DFT results

| compound | symmetry | theory | result |
|---|---|---|---|
| NdNiGa2 | Cmmm, No. 65 | r2SCAN meta-GGA | partial DOS of Nd 5d states at E_F per eV and Nd atom 0.77; partial DOS of Ni 3d states at E_F per eV and Ni atom 0.52; partial DOS of Ga 4s states at E_F per eV and Ga atom 0.019; partial DOS of Ga 4p states at E_F per eV and Ga atom 0.41 |
| WNi | P2_1/m, No. 11 | r2SCAN meta-GGA | partial DOS of W 5d states at E_F per eV and W atom 0.73; partial DOS of Ni 3d states at E_F per eV and Ni atom 0.81 |
| Mg8Al3 | P-1, No. 2 | r2SCAN meta-GGA | partial DOS of Al 3p states at E_F per eV and Al atom 0.49 |
| Rh4IrZn | Pmmm, No. 47 | r2SCAN meta-GGA | partial DOS of Rh 4d states at E_F per eV and Rh atom 1.47; partial DOS of Ir 5d states at E_F per eV and Ir atom 0.92; partial DOS of Zn 3d states at E_F per eV and Zn atom 0.028 |
| HgAsP | P-1, No. 2 | r²SCAN+rVV10 | partial DOS of Hg 5d states at E_F per eV and Hg atom 0.008; partial DOS of As 4s states at E_F per eV and As atom 0.028; partial DOS of As 4p states at E_F per eV and As atom 0.24; partial DOS of P 3p states at E_F per eV and P atom 0.22 |
| TiNb5C4 | C2/m, No. 12 | r2SCAN meta-GGA | partial DOS of Ti 3d states at E_F per eV and Ti atom 0.39; partial DOS of Nb 4d states at E_F per eV and Nb atom 0.59; partial DOS of C 2p states at E_F per eV and C atom 0.077 |
| Zr6ZnAl | P4/mmm | r2SCAN meta-GGA | partial DOS of Zr 4d states at E_F per eV and Zr atom 1.02; partial DOS of Zn 3d states at E_F per eV and Zn atom 0.016; partial DOS of Al 3p states at E_F per eV and Al atom 0.15 |
| Ba8Pd3Pt2 | C2/m | r2SCAN meta-GGA | partial DOS of Ba 5d states at E_F per eV and Ba atom 0.52; partial DOS of Pd 4d states at E_F per eV and Pd atom 0.030; partial DOS of Pt 5d states at E_F per eV and Pt atom 0.034 |
| Ca4AgZn3 | R-3m | r2SCAN meta-GGA | partial DOS of Ca 3d states at E_F per eV and Ca atom 0.56; partial DOS of Ag 4d states at E_F per eV and Ag atom 0.028; partial DOS of Zn 3d states at E_F per eV and Zn atom 0.005 |
| MgNiIn5 | P4/mmm, No. 123 | r2SCAN meta-GGA | partial DOS of Ni 3d states at E_F per eV and Ni atom 0.52; partial DOS of In 5s states at E_F per eV and In atom 0.12; partial DOS of In 5p states at E_F per eV and In atom 0.27 |
| Au3Bi4 | C2/m | r²SCAN+rVV10 | partial DOS of Au 5d states at E_F per eV and Au atom 0.095; partial DOS of Bi 6s states at E_F per eV and Bi atom 0.029; partial DOS of Bi 6p states at E_F per eV and Bi atom 0.59 |
| SrAuIn2 | P21/m | r2SCAN meta-GGA | partial DOS of Sr 4d states at E_F per eV and Sr atom 0.41; partial DOS of Au 5d states at E_F per eV and Au atom 0.073; partial DOS of In 5s states at E_F per eV and In atom 0.037; partial DOS of In 5p states at E_F per eV and In atom 0.43 |
| BaAsN | C2/m, No. 12 | r²SCAN+rVV10 | partial DOS of Ba 5d states at E_F per eV and Ba atom 0.31; partial DOS of As 4s states at E_F per eV and As atom 0.007; partial DOS of As 4p states at E_F per eV and As atom 0.65; partial DOS of N 2p states at E_F per eV and N atom 0.26 |
| SrZnGa2Al | I-4m2, No. 119 | r2SCAN meta-GGA | partial DOS of Sr 4d states at E_F per eV and Sr atom 0.30; partial DOS of Zn 3d states at E_F per eV and Zn atom 0.010; partial DOS of Ga 4s states at E_F per eV and Ga atom 0.015; partial DOS of Ga 4p states at E_F per eV and Ga atom 0.27; partial DOS of Al 3p states at E_F per eV and Al atom 0.13 |
| ZrTiSbP | P-3m1, No. 164 | r2SCAN meta-GGA | partial DOS of Zr 4d states at E_F per eV and Zr atom 0.56; partial DOS of Ti 3d states at E_F per eV and Ti atom 0.52; partial DOS of Sb 5s states at E_F per eV and Sb atom 0.007; partial DOS of Sb 5p states at E_F per eV and Sb atom 0.054; partial DOS of P 3p states at E_F per eV and P atom 0.025 |
| YbAg | Pnma | r2SCAN meta-GGA | partial DOS of Yb 5d states at E_F per eV and Yb atom 0.58; partial DOS of Yb 4f states at E_F per eV and Yb atom 0.71; partial DOS of Ag 4d states at E_F per eV and Ag atom 0.030 |
| YCu2AlSi | I4mm, No. 107 | r2SCAN meta-GGA | partial DOS of Y 4d states at E_F per eV and Y atom 0.55; partial DOS of Cu 3d states at E_F per eV and Cu atom 0.089; partial DOS of Al 3p states at E_F per eV and Al atom 0.35; partial DOS of Si 3p states at E_F per eV and Si atom 0.20 |
| Co3Si | Pnma, No. 62 | r2SCAN meta-GGA | partial DOS of Co 3d states at E_F per eV and Co atom 0.71; partial DOS of Si 3p states at E_F per eV and Si atom 0.085 |
| MgPdZn3 | P2_1/m, No. 11 | r2SCAN meta-GGA | partial DOS of Pd 4d states at E_F per eV and Pd atom 0.11; partial DOS of Zn 3d states at E_F per eV and Zn atom 0.005 |
| Pt4Cu3Ga2 | C2/m, No. 12 | r2SCAN meta-GGA | partial DOS of Pt 5d states at E_F per eV and Pt atom 0.22; partial DOS of Cu 3d states at E_F per eV and Cu atom 0.11; partial DOS of Ga 4s states at E_F per eV and Ga atom 0.055; partial DOS of Ga 4p states at E_F per eV and Ga atom 0.23 |
| Y5Rh5Ga | Cmcm, No. 63 | r2SCAN meta-GGA | partial DOS of Y 4d states at E_F per eV and Y atom 0.52; partial DOS of Rh 4d states at E_F per eV and Rh atom 0.31; partial DOS of Ga 4s states at E_F per eV and Ga atom 0.048; partial DOS of Ga 4p states at E_F per eV and Ga atom 0.35 |
| TiNbNi2 | P4/mmm, No. 123 | r2SCAN meta-GGA | partial DOS of Ti 3d states at E_F per eV and Ti atom 0.69; partial DOS of Nb 4d states at E_F per eV and Nb atom 1.01; partial DOS of Ni 3d states at E_F per eV and Ni atom 0.53 |
| Mg4Pd5In | P4/mmm | r2SCAN meta-GGA | partial DOS of Pd 4d states at E_F per eV and Pd atom 0.21; partial DOS of In 5s states at E_F per eV and In atom 0.082; partial DOS of In 5p states at E_F per eV and In atom 0.43 |
| RbCuScS3 | Cmcm, No. 63 | r2SCAN meta-GGA | partial DOS of Cu 3d states at E_F per eV and Cu atom 0.88; partial DOS of Sc 3d states at E_F per eV and Sc atom 0.11; partial DOS of S 3p states at E_F per eV and S atom 0.65 |
| Li2PaCoH8 | P2/m, No. 10 | r2SCAN meta-GGA | partial DOS of Pa 6d states at E_F per eV and Pa atom 0.20; partial DOS of Pa 5f states at E_F per eV and Pa atom 1.44; partial DOS of Co 3d states at E_F per eV and Co atom 0.39; partial DOS of H 1s states at E_F per eV and H atom 0.016 |
| Y2Si | P-62m, No. 189 | r2SCAN meta-GGA | partial DOS of Y 4d states at E_F per eV and Y atom 0.42; partial DOS of Si 3p states at E_F per eV and Si atom 0.14 |
| MgHf2Pd9 | P4/mmm, No. 123 | r2SCAN meta-GGA | partial DOS of Hf 5d states at E_F per eV and Hf atom 0.38; partial DOS of Pd 4d states at E_F per eV and Pd atom 0.31 |
| MoFeP2 | P6_3/mmc, No. 194 | r2SCAN meta-GGA | partial DOS of Mo 4d states at E_F per eV and Mo atom 0.36; partial DOS of Fe 3d states at E_F per eV and Fe atom 0.71; partial DOS of P 3p states at E_F per eV and P atom 0.080 |
| CaCu5-type SrCu5 | P6/mmm | r2SCAN meta-GGA | partial DOS of Sr 4d states at E_F per eV and Sr atom 0.80; partial DOS of Cu 3d states at E_F per eV and Cu atom 0.12 |
| Ti6C4Bi | Cmcm, No. 63 | r2SCAN meta-GGA | partial DOS of Ti 3d states at E_F per eV and Ti atom 0.49; partial DOS of C 2p states at E_F per eV and C atom 0.048; partial DOS of Bi 6s states at E_F per eV and Bi atom 0.004; partial DOS of Bi 6p states at E_F per eV and Bi atom 0.14 |
| Sc6PtZn3 | P2_1/m, No. 11 | r2SCAN meta-GGA | partial DOS of Sc 3d states at E_F per eV and Sc atom 0.87; partial DOS of Pt 5d states at E_F per eV and Pt atom 0.19; partial DOS of Zn 3d states at E_F per eV and Zn atom 0.019 |
| Mo2TeSeS2 | P3m1 | r²SCAN+rVV10 | partial DOS of Mo 4d states at E_F per eV and Mo atom 0.091; partial DOS of Te 5s states at E_F per eV and Te atom 0.00; partial DOS of Te 5p states at E_F per eV and Te atom 0.19; partial DOS of Se 4p states at E_F per eV and Se atom 0.00; partial DOS of S 3p states at E_F per eV and S atom 0.010 |